{"compound": "Sr2CuNi3Sb4", "space_group": "C222", "system": "Co-on-Ni substitution (Co_{Ni}) (5-fold site), substituted fraction x = 1/9", "method": "GGA-PBEsol", "electronic density of states near the Fermi level (within about 0.4 eV) [states/eV per atom]": 0.511}
{"compound": "Mg2Sc3Hf", "space_group": "P4/mmm", "system": "In-on-Mg substitution (In_{Mg}), substituted fraction x = 1/8", "method": "HISS", "electronic density of states near the Fermi level (within about 0.4 eV) [states/eV per atom]": 0.633}
{"compound": "NbW3S3Se5", "space_group": "Pm", "system": "neutral Nb self-interstitial (Nb_{i}), calculated in a cell of 24 atoms", "method": "optB88-vdW", "remark": "doubtful: the cells may differ in a second way, such as a distortion that only some of them made, so their differences needn't come from the stated change", "electronic density of states near the Fermi level (within about 0.4 eV) [states/eV per atom]": 0.307}
{"compound": "CrGeO4", "space_group": "I41md", "method": "TM", "electronic density of states near the Fermi level (within about 0.4 eV) [states/eV per atom]": 0.168, "spin polarization around the Fermi energy [%]": 98.91, "maximum local spin moment [Bohr magnetons]": 2.039}
{"compound": "SrAl5Ga", "space_group": "P4mm", "method": "r²SCAN-L", "electronic density of states near the Fermi level (within about 0.4 eV) [states/eV per atom]": 0.295}
{"compound": "Y6RhZn5", "space_group": "Cmmm", "method": "GGA-PBEsol", "electronic density of states near the Fermi level (within about 0.4 eV) [states/eV per atom]": 0.692, "Hill-averaged shear modulus G_H [GPa]": 36.14, "aggregate Young's modulus Y (VRH) [GPa]": 93.27, "ν_VRH": 0.290, "aggregate compressional wave velocity V_P [km s⁻¹]": 4.424, "transverse sound velocity v_t of the polycrystalline aggregate [km s⁻¹]": 2.404}
{"compound": "CuCo3Ni2S8", "space_group": "R3m", "method": "r²SCAN+rVV10", "electronic density of states near the Fermi level (within about 0.4 eV) [states/eV per atom]": 0.454}
{"compound": "Mg6YAg4", "space_group": "P-6m2", "system": "In-on-Mg substitution (In_{Mg}) (13-fold site), substituted fraction x = 1/18", "method": "GGA-PBEsol", "electronic density of states near the Fermi level (within about 0.4 eV) [states/eV per atom]": 0.433}
{"compound": "Rh2PdZn9", "space_group": "P4/mmm", "system": "neutral Zn vacancy (V_{Zn}) (site 4 of 4), calculated in a cell of 48 atoms", "method": "HSE", "electronic density of states near the Fermi level (within about 0.4 eV) [states/eV per atom]": 0.325}
{"compound": "AuAg2In", "space_group": "P4/mmm", "system": "Hg-on-In substitution (Hg_{In}), substituted fraction x = 1/8", "method": "GGA-PBEsol", "electronic density of states near the Fermi level (within about 0.4 eV) [states/eV per atom]": 0.309}
{"compound": "Pd3ZnIn2", "space_group": "P4/mmm", "system": "Cu-on-Pd substitution (Cu_{Pd}) (next to 4 In, 6 Pd and 4 Zn), substituted fraction x = 1/12", "method": "HSE", "electronic density of states near the Fermi level (within about 0.4 eV) [states/eV per atom]": 0.280}
{"compound": "HfZrCGe", "space_group": "P-6m2", "system": "neutral C vacancy (V_{C}), calculated in a cell of 32 atoms", "method": "GGA-PBEsol", "electronic density of states near the Fermi level (within about 0.4 eV) [states/eV per atom]": 0.425}
{"compound": "Hf2GaN", "space_group": "R-3m", "method": "optB88-vdW", "electronic density of states near the Fermi level (within about 0.4 eV) [states/eV per atom]": 0.350}
{"compound": "Sb6S2Se2Te5", "space_group": "P-1", "system": "neutral Sb antisite on the Se site (Sb_{Se}), calculated in a cell of 30 atoms", "method": "HISS", "electronic density of states near the Fermi level (within about 0.4 eV) [states/eV per atom]": 0.238}
{"compound": "MgY2Ag5", "space_group": "I4/mmm", "system": "La-on-Y substitution (La_{Y}), substituted fraction x = 1/8", "method": "r²SCAN", "electronic density of states near the Fermi level (within about 0.4 eV) [states/eV per atom]": 0.518}
{"compound": "NbRuRhPt", "space_group": "Pmmm", "method": "r²SCAN", "electronic density of states near the Fermi level (within about 0.4 eV) [states/eV per atom]": 0.568}
{"compound": "PtV2Se6", "space_group": "C2/m", "system": "neutral vanadium self-interstitial, calculated in a cell of 27 atoms", "method": "TM", "electronic density of states near the Fermi level (within about 0.4 eV) [states/eV per atom]": 0.468, "spin polarization around the Fermi energy [%]": 41.35, "total magnetization of the cell [Bohr magnetons]": 10.95, "maximum local spin moment [Bohr magnetons]": 1.824}
{"compound": "CaRh4P3", "space_group": "P4/mmm", "method": "r²SCAN", "electronic density of states near the Fermi level (within about 0.4 eV) [states/eV per atom]": 0.358}
{"compound": "Ta2WVS8", "space_group": "Imm2", "method": "OFR2", "electronic density of states near the Fermi level (within about 0.4 eV) [states/eV per atom]": 0.537}
{"compound": "Sc3RuAl3Sn2", "space_group": "P-62m", "system": "W-on-Sc substitution (W_{Sc}), substituted fraction x = 1/9", "method": "r²SCAN+SOC", "electronic density of states near the Fermi level (within about 0.4 eV) [states/eV per atom]": 0.305}
{"compound": "Nb9Pd25Au2", "space_group": "C2", "system": "far pair", "method": "r²SCAN", "electronic density of states near the Fermi level (within about 0.4 eV) [states/eV per atom]": 0.497}
{"compound": "TiIr2Co3Al2", "space_group": "P-4m2", "system": "neutral Co vacancy (V_{Co}) (8-fold site), calculated in a cell of 32 atoms", "method": "r²SCAN", "electronic density of states near the Fermi level (within about 0.4 eV) [states/eV per atom]": 0.422, "spin polarization around the Fermi energy [%]": -16.02, "total magnetization of the cell [Bohr magnetons]": 15.09, "maximum local spin moment [Bohr magnetons]": 2.291}
{"compound": "Hf2CuAs4", "space_group": "P-4m2", "system": "neutral As-on-Cu antisite, 28-atom cell", "method": "HSE", "electronic density of states near the Fermi level (within about 0.4 eV) [states/eV per atom]": 0.280}
{"compound": "AuCu5Sn4", "space_group": "P1", "system": "neutral Sn vacancy (V_{Sn}) (site 2 of 4), calculated in a cell of 30 atoms", "method": "r²SCAN+SOC", "electronic density of states near the Fermi level (within about 0.4 eV) [states/eV per atom]": 0.336}
{"compound": "Zr5CuSb3", "space_group": "P63/mcm", "system": "Au-on-Cu substitution (Au_{Cu}), substituted fraction x = 1/4", "method": "r²SCAN", "electronic density of states near the Fermi level (within about 0.4 eV) [states/eV per atom]": 0.542}
{"compound": "Ti4P3", "space_group": "I-43d", "system": "neutral P antisite on the Ti site (P_{Ti}), calculated in a cell of 28 atoms", "method": "r²SCAN", "electronic density of states near the Fermi level (within about 0.4 eV) [states/eV per atom]": 0.568}
{"compound": "Pt2Al3", "space_group": "P-3m1", "system": "Sc substituting for Al (6-fold site), 1 in 18", "method": "optB88-vdW", "electronic density of states near the Fermi level (within about 0.4 eV) [states/eV per atom]": 0.215}
{"compound": "BaPtGa", "space_group": "P213", "method": "GGA-PBEsol", "electronic density of states near the Fermi level (within about 0.4 eV) [states/eV per atom]": 0.609}
{"compound": "TiVMoCo", "space_group": "P4mm", "method": "r²SCAN", "electronic density of states near the Fermi level (within about 0.4 eV) [states/eV per atom]": 0.922}
{"compound": "Ti4O", "space_group": "Pmmm", "system": "neutral Ti vacancy (V_{Ti}) (site 2 of 6), calculated in a cell of 30 atoms", "method": "HSEsol", "remark": "doubtful: the average over energy may be far from the value at the Fermi level itself, and can even change the other way", "electronic density of states near the Fermi level (within about 0.4 eV) [states/eV per atom]": 0.504}
{"compound": "CaPtGa6", "space_group": "P4/mmm", "method": "r²SCAN+SOC", "electronic density of states near the Fermi level (within about 0.4 eV) [states/eV per atom]": 0.266}
{"compound": "Ga5NAs4", "space_group": "Imm2", "system": "neutral As vacancy (V_{As}) (site 1 of 2), calculated in a cell of 30 atoms", "method": "HSE", "electronic density of states near the Fermi level (within about 0.4 eV) [states/eV per atom]": 0.126}